crystal, space group, case, theory, remark, result
Hf3WC4, C2/m, -, DFT-r2SCAN, -, density of states within about 0.2 eV of the Fermi energy 0.277 states/eV per atom
tetradymite-type Sb2SeTe2, -, "Si_Te center, 1 in 14", PET-OMAD-S+D3(BJ) (machine-learned potential), -, substitutional energy 1.2 eV
RbK3Au2Sb2, Pm, "neutral Vac_Sb center (10-fold site), 32-atom cell, from the pure elements", SevenNet-l3i5 (machine-learned potential), -, ΔE_f 1.8 eV
Na2BiSbTe4, P2/m, -, DD-RSH-CAM, -, theoretical largest spacing between adjacent energy levels near the Fermi level 1.283 eV; theoretical HOMO-LUMO gap 1.283 eV
SrAuP, P-6m2, "(11-20)-oriented surface, 6.4 Å film", DFT-r2SCAN, -, density of states within about 0.2 eV of the Fermi energy 0.124 states/eV per atom
Hg2SeTe, Pmn2_1, "(100)-oriented surface, 6.7 Å film", DFT-HSE06, doubtful: it includes the strain energy of another functional's geometry, surface formation energy 0.2 J/m²
La2Rh2Zn, C2/c, -, DFT-r2SCAN, -, theoretical energy band gap 0.0 eV
MgCd2ZnO4, C2/m, "Cu substituting for Cd, 1 in 8", r2SCAN+D3(BJ)-ATM, -, total magnetization of the cell 1 Bohr magnetons; largest on-site spin moment 0.649 Bohr magnetons
Au12Ag3Ga, P4/mmm, -, r2SCAN+D3(BJ)+SOC, -, density of states within about 0.4 eV of the Fermi energy 0.310 states/eV per atom
TaPt, P4/mmm, "(110)-oriented surface, 17.8 Å film", WC, doubtful: it includes the strain energy of another functional's geometry, surface formation energy 2.8 J/m²
Cd5S4Se, I-4, -, DFT-r2SCAN, -, reciprocal of the direction-averaged inverse hole effective mass 0.325 mₑ
SrRh6SiAs3, P-6m2, "neutral Si-on-As antisite, 33-atom cell, from the pure elements", DFT-r2SCAN, -, ΔE_f -0.4 eV
ScCuGe, P-62m, -, DFT-PBEsol, -, density of states within about 0.2 eV of the Fermi energy 0.172 states/eV per atom
BaCaCu2Si2, P-3m1, "(11-20)-oriented surface, 8.2 Å film", DFT-PBEsol, -, work function φ 3.5 eV
MgPt2Si2, C2/m, "(010)-oriented surface, 6.8 Å film", r2SCAN+SOC, doubtful: it includes the strain energy of another functional's geometry, surface formation energy 2.1 J/m²
In5Al3Sb8, Cm, "neutral Vac_Sb center (site 5 of 8), 48-atom cell, from the pure elements", DFT (LDA), doubtful: it includes the strain energy of another functional's geometry, ΔE_f 2.5 eV
MnRuCoGa, F-43m, "Ge substituting for Ga, 1 in 8", DFT-r2SCAN, doubtful, substitutional energy -0.4 eV
Co2Pd3Ni2, R3m, "(11-20)-oriented surface, 5.2 Å film", DFT-PBEsol, -, surface formation energy 2.1 J/m²
Rb2PdF3Br, Amm2, "neutral Vac_Pd center, 28-atom cell, from the pure elements", r2SCAN+D3(BJ)-ATM, -, ΔE_f 3.1 eV
RbCa2Cl5, Immm, "neutral Cu interstitial, 32-atom cell", DD-RSH-CAM, -, theoretical largest spacing between adjacent energy levels near the Fermi level 4.932 eV; theoretical HOMO-LUMO gap 2.019 eV; total magnetization of the cell 1 Bohr magnetons; largest on-site spin moment 0.089 Bohr magnetons
Ni4Br5Cl3, P1, -, r2SCAN+rVV10, -, ΔH_mix relative to NiCl2 (P21/c) and NiBr2 (P21/c) 3.343 meV atom⁻¹
In5GaAs2Sb4, P1, -, DFT-r2SCAN, -, lattice parameter a 6.336 Å; lattice parameter b 7.769 Å; cell length c 8.939 Å
Sr2Au3Al, Pmm2, -, HSE12s, -, atomic volume 26 Å3/atom
Sc6Sn2Si, P31m, "Ti_Sc center (12-fold site), 1 in 18", DFT-HSE06, doubtful, substitutional energy 0.0 eV